Simulation summary

We ran SevenNet-0 (machine-learned potential) on a chromium-on-tungsten substitution (Cr_W) in trigonal Mo2W (space group P-3m1, No. 164) (1 in every 9 substituted) and found that its substitution energy E_sub is 0.03 eV.
When Na substituting for Li in LiTi2O4 (space group I41/amd) (1 in 4) is calculated with PBE, the substitution energy E_sub is 0.92 eV.